Task: estimate the r²SCAN+rVV10 result for a surface O atom (bonded to Si, and to Al of the adsorbate; accepting an H bond from O; 0.2 Å below the adsorbate-free surface's top heavy atom) beside the adsorbed product of the step O-H* + AlMe3 → O-AlMe2* + CH4 on α-quartz SiO2(0001) with 9.7 geminal silanols per nm² (coverage 0.70 per nm²) (remark: the product may have lower forms).
Answer: bond length O-Si 1.59 Å, bond length O-Al (to the adsorbate) 1.77 Å and hydrogen-bond length from H to its acceptor (accepted from O) 2.14 Å